Task: estimate the PBEsol on HSE06 geometries result for substitutional magnesium on the boron site neighboring a hydrogen interstitial defect in h-boron nitride (at the measured lattice, charge +1, spin 1/2, about C1 symmetry, nucleus: N with 2 B at 1.44 Å and 1 Mg at 2.00 Å, with the most spin).
Answer: ¹⁴N isotropic hyperfine coupling constant 20.8 MHz, dipolar hyperfine coupling T of ¹⁴N (A∥ = A_iso + 2T) 21.6 MHz, ¹⁴N nuclear quadrupole coupling constant 2.30 MHz and integrated spin magnetization in the atom's Voronoi volume 0.422 electrons

Q: What does PBEsol on HSE06 geometries give for substitutional calcium on the aluminum site neighboring a hydrogen interstitial defect in wurtzite aluminum nitride (P63mc, no. 186) (charge +1, spin 1/2, about C1 symmetry, nucleus: N with 4 Al at 1.86 to 1.90 Å, 2.8 Å from the atom with the most spin)?
A: The ¹⁴N isotropic hyperfine coupling constant is 2.18 MHz, the dipolar hyperfine coupling T of ¹⁴N (A∥ = A_iso + 2T) is 3.47 MHz, the ¹⁴N nuclear quadrupole coupling constant is -0.11 MHz and the integrated spin magnetization in the atom's Voronoi volume is 0.066 electrons.